{"formula": "L10 CoNi", "sg": "P4/mmm", "xc": "DFT (r2SCAN)", "remark": "doubtful: it includes the strain energy of another functional's geometry", "energy relative to the P2/m structure [meV/atom]": -17.65}